First-principles data

At the PET-OMAD-S (machine-learned potential) level, Na₂BeGeSb₂ in P3m1, no. 156 shows a formation energy from the elements of -0.17 eV per atom.